Computed values

formula & space group & system & experiment & method & remark & effective mass of electrons [mₑ] \\
\hline
zinc-blende cadmium sulfide & - & - & CdS (P63mc): electron mass = 0.2 m_e (300 K) & r2SCAN+D4 & - & 0.15 \\
orthorhombic cesium lead bromide & #62 & (010) biaxial strain, ε$_{∥}$ = -1.5%, ε$_{⊥}$ = 0 & - & DFT (r2SCAN) & - & 0.71 \\
BaHfBi$_{2}$O$_{8}$ & #12 & - & - & LAK & - & 0.34 \\
LiAg$_{2}$Cl$_{3}$ & #63 & - & - & MN15-L & - & 0.36 \\
Pb$_{5}$S$_{2}$Se$_{2}$Te & #12 & - & - & DFT-PBEsol & doubtful: the gap is so narrow that the bands may be inverted & 0.12 \\
C$_{6}$H$_{14}$P$_{4}$O$_{4}$Te$_{2}$ & #2 & -2.4% (001) biaxial strain & - & r2SCAN+D3(BJ) & - & 0.82 \\
SnO & Cmce & at 4 GPa & - & HSE06+D3 & - & 0.25 \\
Mg$_{2}$HgZnS$_{4}$ & #156 & - & - & PBEsol+D3(BJ) & - & 0.16 \\
monoclinic Bi₄SeSTe₄ & No. 6 & - & - & HSE06+D3 & - & 0.19 \\
Pb$_{2}$Sc$_{2}$O$_{5}$ & #12 & - & - & DFT (LDA) & doubtful & 0.80 \\
CdHfN$_{2}$ & #141 & - & - & GLLB-SC & - & 0.22 \\
ZrTeHI & #160 & - & - & HLE17 & - & 0.92 \\
ZnTiBr6 & R-3 & - & - & DFT (r2SCAN) & - & 1.35 \\
Sb$_{4}$S$_{3}$Se$_{3}$ & - & two-dimensional structure, in-plane strain: +1%, biaxial & - & SCAN & - & 0.21 \\
Mg$_{2}$SiS$_{4}$ & #164 & -1% [11-20] uniaxial strain & - & r2SCAN+D3(BJ) & - & 0.34 \\
Sc$_{3}$InN$_{4}$ & #15 & +1.5% (001) biaxial strain & - & DFT-PBEsol & - & 0.40 \\